First-principles data

## In₂GaAl₃Sb₆ (Cm)
DFT-LDA results
GH: 28.84 GPa
Hill-averaged Young's modulus: 73.20 GPa
Hill-averaged Poisson ratio: 0.269
theoretical Vickers hardness (Hv, empirical model): 4.354 GPa

## HfZr, (11-20)-cut slab, thickness ≈ 10 Å, Ga substituted for the outermost Hf
DFT (PBEsol) results
work function: 3.67 eV

## ScGeBi₃Te₇ (P3m1), neutral V_Te (site 7 of 7), 36-atom cell, μi = μi(pure element)
SevenNet-0 (machine-learned potential) results
remark: doubtful: it includes the strain energy of another functional's geometry
energy of formation: 1.85 eV

## InSbTe3, sheet
DFT (PBE) results
remark: doubtful
work function: 4.99 eV

## CrN (I4/mmm), neutral Cr vacancy, 32-atom cell, Cr-rich
AM05 results
remark: doubtful: it includes the strain energy of another functional's geometry
energy of formation: 1.71 eV

## ZrPbGeSiO₈ (I-4)
DFT (PBEsol) results
volume: 10.6 Å3/atom

## AuSn₂Sb₂ (C2/c), (001) surface plane, thickness t = 13.0 Å
DFT (PBEsol) results
average nearest-neighbor distance: 2.770 Å
extent of the slab's atomic coordinates along the surface normal: 12.13 Å
minimum atomic pair distance r_min: 2.733 Å

## manganese(II) selenide (C2/m), Cl_Se, +2% biaxial strain in the (11-20) plane, 1/18 doping
HSE06 hybrid DFT results
remark: doubtful
total spin magnetic moment of the cell: 0.500 μB
maximum spin magnetic moment on a single atom: 4.436 μB

## WMo5 (P2/m), (100) surface, 5.4 Å film
DFT (PBEsol) results
average nearest-neighbor distance: 2.512 Å
extent of the slab's atomic coordinates along the surface normal: 3.966 Å
minimum atomic pair distance r_min: 2.482 Å

## RhCo (P-6m2), (11-20) surface plane, thickness t = 5.3 Å
MACE-MPA-0 (machine-learned potential) results
surface energy per unit area: 2.30 J/m2

## Tl₃ClBr₂ (P-6m2), S_Br, 1/8 substitution
DFT (PBEsol) results
remark: doubtful: the moment doesn't fit the electron count, so bands are partly filled on this k-mesh
total spin magnetic moment of the cell: 0.656 μB
maximum spin magnetic moment on a single atom: 0.148 μB

## Zn₂GaAl₃O₈ (R-3m), neutral V_Zn, 28-atom cell, μi = μi(pure element)
DFT (PBE) results
energy of formation: 6.09 eV

## GaAl₂P₃, (010)-cut slab, approx. thickness: 12 Å, orientation: {110} (parent cubic basis), substitution: As for outermost P
DFT (PBEsol) results
electron affinity (EA): 4.28 eV

## Ti₂NbAl₉ (C2/m)
DFT (PBE) results
density of states within about 0.4 eV of the Fermi energy: 0.349 states/eV per atom

## InAlO3 (R32)
DFT (PBEsol) results
electron band mass: 0.26 m_0

## AgCuNiSn (Pmn2₁)
PET-OMat-S (machine-learned potential) results
incompressibility: 111 GPa